{"compound": "VSrS3", "space_group": "Pm-3m", "system": "on the lattice of SrSiS3", "method": "LDA", "calculated bandgap energy [eV]": 0.00}